DFT results

Crystal & Case & Functional & Remark & 298 K enthalpy referenced to the isolated reactants [kJ mol⁻¹] \\
\hline
reactant-side complex (gas-phase addition, MoO$_2$Br$_2$ + NH$_3$ → Mo(NH$_2$O)(OH)Br$_2$) & singlet & r2SCAN-D4//ωB97X-D3(BJ) & not checked against measurements & -63.7 \\
the reactant complex of the gas-phase oxidative addition RhCp + CH3CH2I → Rh(C2H5)CpI & triplet & r2SCAN-D4//ωB97X-D3(BJ) & not checked against measurements & -116.2 \\
intermediate of the gas-phase ligand exchange Al(CH3CH(CH3)O)(CH3)2 + Zn(C2H5)2 → Al(C2H5)(CH3)2 + Zn(CH3CH(CH3)O)(C2H5) & singlet, with both the old and the new bonds & r2SCAN-D4//ωB97X-D3(BJ) & not checked against measurements & -90.4 \\
the reactant complex of the gas-phase ligand exchange InCl3 + Al(CH3)3 → In(CH3)Cl2 + Al(CH3)2Cl & singlet & r2SCAN-D4//ωB97X-D3(BJ) & not checked against measurements & -48.3 \\
pre-reaction complex of the gas-phase silylation InCl$_3$ + SiH$_2$Cl$_2$ → In(SiHCl$_2$)Cl$_2$ + HCl & singlet & ωB97M-V//ωB97X-D3(BJ) & not checked against measurements & -37.1 \\
intermediate in the gas-phase exchange of ligands between HfF$_4$ and Al(CH$_3$)$_2$Cl to give HfClF$_3$ and Al(CH$_3$)$_2$F & singlet, with both the old and the new bonds & PBE0-D3(BJ)//ωB97X-D3(BJ) & not checked against measurements & -107.0 \\
the reactant complex of the gas-phase protolysis Rh(C2H4)2Cp + HCl → Rh(C2H4)2Cl + CpH & singlet & PW6B95-D3(BJ)//ωB97X-D3(BJ) & not checked against measurements & -28.3 \\
the reactant complex of the gas-phase ligand exchange RuCl2(CO)3 + Si2H6 → RuHCl(CO)3 + SiH3SiH2Cl & singlet & PBE0-D3(BJ)//ωB97X-D3(BJ) & not checked against measurements & -71.4 \\
the reactant complex of the gas-phase reaction CoCp(CO) + B(OH)(OSiH3)2 → CoH(OB(OSiH3)2)Cp(CO) & triplet; second reactant: a molecular model of boron's hydroxyl; surface modeled: silica & PBE0-D3(BJ)//ωB97X-D3(BJ) & not checked against measurements & -38.1 \\
reactant complex of the gas-phase reaction Ru(C6H6) + Si(OH)3(Si(OH)3) → Ru(Si(OH)3)2(C6H6) & triplet; second reactant: a molecular model of an oxygen vacancy, which is an Si-Si bond; surface modeled: silica & PW6B95-D3(BJ)//ωB97X-D3(BJ) (ωB97X-V for some structures) & not checked against measurements & -78.6 \\
pre-reaction complex of the gas-phase insertion ScCl$_3$ + SiCl$_2$ → Sc(SiCl$_3$)Cl$_2$ & singlet & PBE0-D3(BJ)//ωB97X-D3(BJ) & not checked against measurements & -127.5 \\
post-reaction complex of the ligand exchange RuOF4 + AlCl3 → RuOClF3 + AlCl2F in the gas phase & spin-zero state & r2SCAN-D4//ωB97X-D3(BJ) & not checked against measurements & -169.3 \\
the reactant complex of the gas-phase oxidative addition CuCl + CH3CH2I → Cu(C2H5)ClI & singlet & r2SCAN-D4//ωB97X-D3(BJ) & not checked against measurements & -141.0 \\
the reactant complex of the gas-phase oxidative addition RhCl3 + HI → RhHCl3I & singlet & r2SCAN-D4//ωB97X-D3(BJ) & not checked against measurements; a ground state's spin is unsure & -53.9 \\
reactant complex of the gas-phase oxidative addition Ir(acac)(cod) + HI → IrH(acac)(cod)I & singlet; acac: acetylacetonate, cod: 1,5-cyclooctadiene & ωB97M-V//ωB97X-D3(BJ) & not checked against measurements & -39.6 \\
entrance-channel complex of the gas-phase PtF$_6$ + Si$_2$H$_6$ → PtHF$_5$ + SiH$_3$SiH$_2$F exchange reaction & triplet & ωB97M-V//ωB97X-D3(BJ) & not checked against measurements; strong spin-orbit coupling is left out & -257.3 \\